MS-PBEl run on zinc-blende InSb (space group No. 216), Hg-for-In substitution, substituted fraction x = 1/16 finished: calculated energy gap between occupied and unoccupied states = 0.000 eV
DFT (PBEsol) run on Hg2ZnSTe2 (space group No. 8) finished: calculated energy gap between occupied and unoccupied states = 0.038 eV
DFT-LDA run on CdInAsS (space group R3m), Zn substituting for Cd, 1 in 7 finished: calculated energy gap between occupied and unoccupied states = 0.000 eV
HSE06 hybrid DFT run on WMoSeTe3 (space group No. 156), Sb-for-W substitution (next to 6 Se), 25% Sb doping finished: calculated energy gap between occupied and unoccupied states = 0.000 eV
DFT (PBEsol) run on Cd8S6SeTe (space group R3m) finished: calculated energy gap between occupied and unoccupied states = 0.000 eV
r2SCAN0 run on B1 CaO, Ge-for-O substitution, 12.5% Ge doping finished: calculated energy gap between occupied and unoccupied states = 0.000 eV, total spin magnetic moment of the cell = 2 μ_B, max. atomic spin moment ms = 0.770 μ_B
HISS run on Sn3Ge5Si4 (space group No. 8), C-for-Ge substitution (site 5 of 5), substituted fraction x = 1/15 finished: calculated energy gap between occupied and unoccupied states = 0.081 eV
HSE06 hybrid DFT run on hexagonal GeO2, Ni-for-Ge substitution, substituted fraction x = 1/9 finished: calculated energy gap between occupied and unoccupied states = 1.567 eV, total spin magnetic moment of the cell = 4 μ_B, max. atomic spin moment ms = 2.197 μ_B
r2SCAN+SOC run on stannite-type Cu2ZnGeS4, B-for-Zn substitution, substituted fraction x = 1/4 finished: calculated energy gap between occupied and unoccupied states = 0.000 eV
HSE06 hybrid DFT run on Li17CoO18 (space group No. 160), widely separated impurity pair finished: calculated energy gap between occupied and unoccupied states = 1.369 eV, total spin magnetic moment of the cell = 10 μ_B
HSE06 hybrid DFT run on Pb5Sn2Se7 (space group No. 71), neutral vacant Se site (site 3 of 4), supercell of 28 atoms finished: calculated energy gap between occupied and unoccupied states = 0.119 eV
HSE06 hybrid DFT run on Fr4IrO4 (space group No. 12), neutral vacant Ir site, supercell of 36 atoms (remark: not the ground state) finished: calculated energy gap between occupied and unoccupied states = 0.143 eV, total spin magnetic moment of the cell = 9 μ_B, max. atomic spin moment ms = 1.347 μ_B